Calculated properties

| compound | symmetry | system | method | result |
|---|---|---|---|---|
| cubic Mg₃CdO₄ | Pm-3m | +1% (001) biaxial strain | PBEsol | lowest optical phonon at the zone centre (negative if imaginary) 135.2 cm⁻¹; mean electronic relative permittivity 3.981; long-wavelength refractive index (mean over directions) 1.995; birefringence (extraordinary less ordinary index) -0.008 |
| tetragonal TiMoRu₂ | P4/mmm | - | AM05 | density of states within about 0.2 eV of the Fermi level 0.777 states/eV per atom; mean Fermi velocity 4.219 10⁵ m/s |